- SiCl2I adsorbed on Ni-terminated δ-Ni2Si(100) (axes b < a < c): rev-vdW-DF2 (remark: a bond is so stretched that an adsorbate may be little more than its pieces; some starts fell apart, so it may be short-lived) d_min(Cl–Ni), adsorbate Cl to surface Ni 2.39 Å, d_min(Si–Ni), adsorbate Si to surface Ni 2.16 Å, d_min(I–Ni), adsorbate I to surface Ni 2.58 Å, r_max(Cl–Si), adsorbate-internal bonds 2.19 Å
- SiHCl2 adsorbed on Ni(111): rev-vdW-DF2 (remark: some starts fell apart, so it may be short-lived) d_min(Cl–Ni), adsorbate Cl to surface Ni 2.42 Å, d_min(Si–Ni), adsorbate Si to surface Ni 2.19 Å, intra-adsorbate Cl–Si bond length 2.19 Å, intra-adsorbate Si–H bond length 1.49 Å